Computed values

When SnSeS4 (P2/m) (at 8 GPa) is calculated with LDA, the wavenumber of the lowest-lying optical phonon at the Brillouin zone centre (negative if imaginary) is 87.21 cm^-1.

When 6H-SiC (P63mc) (at 7.5 GPa) is calculated with r2SCAN, the wavenumber of the lowest-lying optical phonon at the Brillouin zone centre (negative if imaginary) is 147.9 cm^-1, the lattice thermal conductivity at 300 K, averaged over x, y and z is 431.4 W m-1 K-1, the lattice contribution to the thermal conductivity normal to the c axis at 300 K is 489.5 W m-1 K-1, the κL along the c axis at 300 K is 315.3 W m-1 K-1 and the isotopically pure lattice thermal conductivity κ_pure at 300 K, averaged over x, y and z is 496.4 W m-1 K-1. In experiments on SiC (6H, P63mc), the thermal conductivity is 4.9 W/(cm K) (293 K, doping 1e17 cm-3). In experiments on SiC (6H, P63mc) at ambient pressure, the thermal conductivity is 4.9 W/(cm K), or 490 W/(m K) (in the basal plane, 298 K) and the thermal conductivity is 273 W/(m K) (single crystal, along c, 300 K, semi-insulating).

We ran r2SCAN on AgCsS (P6_3/mmc, #194) and found that its wavenumber of the lowest-lying optical phonon at the Brillouin zone centre (negative if imaginary) is 46.89 cm^-1.

When FO4Sb2Tl (C2/m, #12) is calculated with PBEsol, the wavenumber of the lowest-lying optical phonon at the Brillouin zone centre (negative if imaginary) is 26.56 cm^-1.